First-principles data

HSE06 on r²SCAN geometries run on melt-quenched amorphous InGaZnO4 (quench rate 3 K/ps), In atom (neighbours O at 2.08, 2.14, 2.21 and 2.29 Å; nearest metal Zn at 2.81 Å; 1.78 Å from the defect) with the most spin in its sphere at an O vacancy (charge +1; the missing O was bonded to 1 In, 1 Ga and 1 Zn; nearest metals In at 1.8 Å, Ga at 2.2 Å, Zn at 2.2 Å, Zn at 2.8 Å and Ga at 3.0 Å) (remark: a learned potential made the glass; it may ionize in a larger cell; this form is never the stable one in HSE06) finished: s-orbital spin population in the atom's PAW sphere = 0.120 electrons, p-orbital spin population in the atom's PAW sphere = 0.044 electrons, atomic d spin population ρd within the PAW radius = 0.009 electrons